| Formula | Space group | System | Functional | Fermi-level DOS per atom [states/(eV atom)] |
|---|---|---|---|---|
| AlMo3 | No. 223 | unsupported nanowire of diameter 0.48 nm with its axis along [100], made, wire stoichiometry Al2Mo4, 6 atoms in the 1D unit cell | PBEsol + non-self-consistent spin-orbit coupling on rescaled r2SCAN geometries | 0.677 |
| CoSi2 | Fm-3m | randomly placed Ge atoms on Si sites, 2.9 per 100 lattice sites, or 4% of the Si sites | LDA on PBEsol geometries | 0.32 |